Calculated properties

At the ωB97X-D3(BJ) level, gaseous BMeBr2⁺ (doublet, cation of: dibromo(methyl)borane) shows a zero-point energy of 1.128 eV, a lowest harmonic wavenumber of 46 cm-1 and a highest harmonic wavenumber of 3170 cm-1.